First-principles data

α-tin(II) oxide, Na_Sn–Va_O complex, charge +1, atom: Sn with 3 O at 2.13 to 2.14 Å, 2.4 Å from the defect / PBEsol ΔSCF on r²SCAN geometries (remark: such values missed their lab check, which had only other elements) / Sn 3d XPS chemical shift relative to the defect-free host 0.18 eV
wurtzite GaN (P63mc), Cd on Ga's site next to Sn on Ga's site, charge 0, atom: Sn with 4 N at 2.01 to 2.05 Å, part of the defect / r²SCAN ΔSCF (remark: such values missed their lab check, which had only other elements) / Sn 3d core-level shift with respect to Sn_Ga in the +1 charge state -0.50 eV / Sn 3d initial-state CLS vs. Sn_Ga (q = +1) -0.50 eV / final-state screening term in ΔE_B(Sn 3d) relative to Sn_Ga(q = +1) 0.00 eV
wurtzite zinc monoxide, Ag_Zn–Sn_Zn complex, charge +1, atom: Sn with 5 O at 1.97 to 2.11 Å, part of the defect / HSE06 ΔSCF on r²SCAN geometries (remark: such values missed their lab check, which had only other elements) / Sn 3d core-level shift with respect to Sn_Zn in the +2 charge state -1.20 eV